Simulation summary

WSSe, 2D sheet, under an in-plane biaxial strain of +1.6%
functional: GFN1-xTB (tight binding)
lowest optical phonon at the zone centre (negative if imaginary): 208.9 cm⁻¹

SnSi$_{7}$ (R3), under an applied pressure of 6 GPa
functional: GGA-PBEsol
lowest optical phonon at the zone centre (negative if imaginary): 50.01 cm⁻¹